First-principles data

Zr4ZnGa (P4/mcc, tetragonal), neutral Zn(Zr) center, 24 atoms per supercell by r2SCAN+D3(BJ)-ATM (remark: doubtful: the average over energy may be far from the value at the Fermi level itself, and can even change the other way) → density of states N(E) averaged over approximately EF ± 0.4 eV 0.985 states/eV per atom